Sn2Ge5Si (space group P3m1), Sb substituting for Si, 1 in 4 by optB88-vdW (remark: doubtful) => ΔE_sub 0.16 eV
WS2, sheet by HSE06 hybrid DFT => computed largest energy gap near the Fermi level 2.574 eV, computed energy of the lowest unoccupied state relative to the highest occupied state 2.574 eV
PZT 50/50 (space group P4mm), neutral vacant oxygen site (next to 1 Ti), vs. pure elements, 30 atoms/cell by DFT (PBE) => energy of formation 4.66 eV
CuAu-ordered Ga2PAs (space group P-4m2) by DFT (PBE) => V/N 22.2 Å3/atom
palladium diselenide (010) (space group Pa-3), 12.5 Å thick layer by RPBE => mean density of states in a window of roughly ±0.2 eV centred on E_F 0.461 states/eV per atom
Mo2Nb2SeS5 (space group Pm) by r2SCAN meta-GGA => mean density of states in a window of roughly ±0.4 eV centred on E_F 0.358 states/eV per atom, E_mix (ref. NbMoSe3 and NbMoS3, both P21/m) 7.242 meV per atom
Ba4S3O (space group Pm-3m) by MACE-MPA-0 (machine-learned potential) => V/N 31.1 Å3/atom
Ti4LaPbSrNaO12 (space group P-42m) by r2SCAN+rVV10 => formation energy per atom -3.21 eV per atom
MoTiC (space group P3m1) by DFT (PBEsol) => V/N 12.3 Å3/atom
rhombohedral boron nitride, ultrathin sheet, 1 monolayer by rev-vdW-DF2 => cleavage energy E_cl 0.35 J/m^2
Mo2WTa (space group Fm-3m) by PET-OMAD-S (machine-learned potential) => frequency of the lowest Γ-point optical mode (negative values denote imaginary frequencies) 161.0 1/cm
magnesium metavanadate (space group C2/m), neutral interstitial hydrogen, vs. pure elements, 27 atoms/cell by DFT-LDA (remark: doubtful: it includes the strain energy of another functional's geometry) => energy of formation -0.42 eV